Simulation summary

We ran WC on InAlS2O (C2) (remark: doubtful: it includes the strain energy of another functional's geometry) and found that its ΔH$_{mix}$ relative to InAlO$_3$ (R32) and InAlS$_3$ (R32) is 107.2 meV per atom.